adsorbate-free Ru(0001) surface, ordered monolayer of the sulfonic acid C4H10O3S (R-SO3H → RSO3* + ½ H2, R = butyl), grafting density 3.17 molecules/nm², 1 per simulation cell; r2SCAN+rVV10 on rev-vdW-DF2 geometries (remark: not checked against measurements); SAM formation energy per molecule vs the unfunctionalized surface and gas-phase precursor (negative if exothermic) -2.38 eV; WF of the uncoated surface 5.17 eV
(-111) face of bare monoclinic HfO2, ordered monolayer of the sulfonic acid C8H18O3S (R-SO3H → RSO3* + H*, R = octyl, H* on a surface anion), grafting density 4.58 molecules/nm², 2 per simulation cell; rev-vdW-DF2 (remark: not checked against measurements); SAM formation energy per molecule vs the unfunctionalized surface and gas-phase precursor (negative if exothermic) -2.86 eV; monolayer formation energy per unit area from the uncoated surface and the gas (negative if favourable) -13.1 eV/nm²